Task: estimate the rVV10 result for C18H14O2S2 (P-1, triclinic).
Answer: calculated electronic band gap 0.77 eV